formula  space group  case  theory  result
K₃RbCdP₂  R3m, No. 160  -  DFT-r2SCAN  lattice constant a 5.727 Å; c 27.59 Å; calculated density 2.397 g cm⁻³; average nearest-neighbor distance 2.952 Å
BaMoSe₃  P6₃/mmc, No. 194  -  PET-OMat-S (machine-learned potential)  bulk elastic modulus 44 GPa
TaAg₂Cu  P4/mmm, No. 123  -  DFT-r2SCAN  volume 16 Å³ per atom
Ta₂Au  C2/m, No. 12  lattice fixed to that of V₂Au  DFT-r2SCAN  calculated band gap Eg 0.0 eV
MgIn2Se2S2  C2  -  DD-r²SCANH  calculated band gap Eg 2.7 eV
MgCdZn2Te4  P3m1  -  PET-OMat-S (machine-learned potential)  bulk elastic modulus 37 GPa
Pb₃Hf₂S₇  I4/mmm, No. 139  -  PET-OMat-S (machine-learned potential)  formation enthalpy -0.9 eV/atom
Cu₂InAlO₄  P2/m, No. 10  -  PBEsol+D3(BJ)  electron effective mass 0.56 m_0